Calculated properties

| Crystal | System | Theory | Remark | Result |
|---|---|---|---|---|
| α-GaN | substitutional iron impurity at the gallium site complexed with a nitrogen vacancy (Fe_{Ga}–V_{N}), μ_tot(q = +1) = 5 μB, μ_tot(q = 0) = 4 μB | HISS | from an extrapolated curve; such barriers missed their lab check, and real ones can be far lower | classical capture barrier from the configuration-coordinate curves (electron capture at charge +1) 1.74 eV |
| amorphous In-Ga-Zn oxide (In:Ga:Zn = 1:1:2) | O atom (bonded to 1 In, 1 Ga and 1 Zn; 2.97 Å from the defect) at an O vacancy holding two H (charge +2; as one H on metal and a hydroxyl; the missing O was bonded to 1 In, 1 Ga and 2 Zn; nearest metals Zn at 2.0 Å, Zn at 2.0 Å, In at 2.2 Å, Ga at 2.4 Å and Zn at 3.4 Å) | r2SCAN | not checked against measurements; a learned potential made the glass; without the cell's charged background, about 0.2 eV higher per unit of positive charge; with the core hole its sign may differ | initial-state O 1s binding-energy shift (relative to its element's mean in the defect-free film) 0.07 eV; initial-state O 1s binding-energy shift (relative to the same atom without the defect) 0.32 eV |
| reaction Ru(EtCp)(dmpd)* → Ru(CH3C(CH2)CHC(CH2)CH2)(EtCp)* + H* on Ru(10-15) precovered with 11.8 H per nm² | 1.69 nm² cell, dmpd: 2,4-dimethylpentadienyl | rev-vdW-DF2 | this method missed its lab check on clean surfaces' barriers | activation barrier from the adsorbed reactant 0.72 eV; energy of the transition state relative to the gas-phase reactant -2.08 eV |
| β-Si3N4 | substitutional technetium impurity at the silicon site (Tc_{Si}), μ_tot(q = -5) = 2 μB, μ_tot(q = -6) = 1 μB | r2SCAN | an unsure charge correction; this method missed its lab check | transition level above valence band (-5/-6) 4.91 eV; transition level below conduction band (-5/-6) 0.08 eV |
| free-standing HfO2 slab (parent phase: antipolar orthorhombic Pbca, orientation: (001), cation layers: 6) | Miller indices referred to a 10.0 × 5.2 × 5.0 Å cell, clean surfaces, 2 Al substituting for Hf and 1 O vacancy per 52 Å² cell, dopants in the central layers | r2SCAN+rVV10 | not checked against measurements; the doped film is only metastable | mean change on doping in the bond vectors of cation layer 1 (counted from the surface, mean of both faces) 0.04 Å; mean change on doping in the bond vectors of cation layer 2 (counted from the surface, mean of both faces) 0.14 Å; mean change on doping in the bond vectors of cation layer 3 (counted from the surface, mean of both faces) 0.32 Å |
| Au_Ta in a-Ta50Si20N30 | avg. over sites | r2SCAN | not checked against measurements; a learned potential made the glass; only 1 site gave a value; sites were chosen for an easy hop of the host's atom | binding energy to a neighbouring Ta vacancy (positive if they attract) 0.77 eV |
| the aqueous cleavage of the Sc-O bond of Sc(OH)2(H2O)-OSc(OH)2(H2O) (a cluster model of Sc2O3) by H2O2 (keeping its O-O bond) | 3 further explicit waters, etchant at 1 mol/L, a path on which the metal first binds the new group | ωB97M-V/SMD//B3LYP-D4 | this method missed its lab check; includes the metal's uptake of water; the metal may hold too few waters; forms with a further bridge, which can be much lower, were left out | electronic energy of the product complex relative to the separated reactants -125.1 kJ/mol |
| interstitial Zn in amorphous WO3 | +2 charge state, average over supercells | DD-PBE0 on r2SCAN geometries | not checked against measurements; a learned potential made the glass; may be too low, as a lower state was found; a lower path may be missing | barrier to migrate 10 Å from its lowest site 1.67 eV |